1. amorphous mixed oxide of indium, gallium and zinc in the atomic proportions 1:3:6, O atom (bonded to 1 Ga and 3 Zn; 2.59 Å from the defect) at interstitial H (charge -1; as H on metal; nearest metals In at 1.8 Å, Zn at 1.9 Å, Zn at 2.5 Å, Zn at 3.0 Å and Zn at 3.0 Å): DFT (r2SCAN) (remark: not checked against measurements; a learned potential made the glass; usually not the lowest form at this charge; without the cell's charged background, about 0.2 eV higher per unit of positive charge; with the core hole its sign may differ) initial-state contribution to the O 1s binding energy shift from the average over O atoms in the defect-free film 0.09 eV, initial-state ΔBE(O 1s) vs. the same atom without the defect 0.09 eV
2. non-crystalline In-Zn oxide of metal composition In:Zn = 5:1, O atom (neighbours In at 2.01 Å (which has 5 O), In at 2.02 Å (6 O), In at 2.08 Å (6 O); 2.73 Å from the defect) at interstitial H (charge -1; as H on metal; nearest metals In at 1.9 Å, In at 1.9 Å, In at 3.1 Å, In at 3.3 Å and Zn at 3.4 Å): DFT (r2SCAN) (remark: not checked against measurements; a learned potential made the glass; usually not the lowest form at this charge; without the cell's charged background, about 0.2 eV higher per unit of positive charge; with the core hole its sign may differ) initial-state contribution to the O 1s binding energy shift from the average over O atoms in the defect-free film -0.83 eV, initial-state ΔBE(O 1s) vs. the same atom without the defect -0.41 eV
3. amorphous Ga-Zn oxide (Ga:Zn = 5:1), O atom (bonded to 1 Ga and 2 Zn; to 2 Ga and 2 Zn without the defect; 2.20 Å from the defect) at an O vacancy holding two H (charge 0; as two H on metals; the missing O was bonded to 2 Ga and 1 Zn; nearest metals Ga at 1.7 Å, Ga at 1.9 Å, Zn at 2.0 Å, Ga at 3.0 Å and Ga at 3.2 Å): DFT (r2SCAN) (remark: not checked against measurements; a learned potential made the glass; with the core hole its sign may differ) initial-state contribution to the O 1s binding energy shift from the average over O atoms in the defect-free film -0.77 eV, initial-state ΔBE(O 1s) vs. the same atom without the defect -0.17 eV
4. amorphous mixed oxide of indium, gallium and zinc in the atomic proportions 2:1:3, O atom (bonded to 4 In; 2.72 Å from the defect) at interstitial H (charge -1; as a hydroxyl; nearest metals Zn at 2.2 Å, In at 2.4 Å, In at 2.6 Å, Zn at 2.7 Å and Zn at 2.8 Å): DFT (r2SCAN) (remark: not checked against measurements; a learned potential made the glass; it may ionize in a larger cell; metals trap two of the electrons, and in HSE06 such forms are almost never as stable as charge +1; without the cell's charged background, about 0.2 eV higher per unit of positive charge; with the core hole its sign may differ) initial-state contribution to the O 1s binding energy shift from the average over O atoms in the defect-free film -0.24 eV, initial-state ΔBE(O 1s) vs. the same atom without the defect 0.15 eV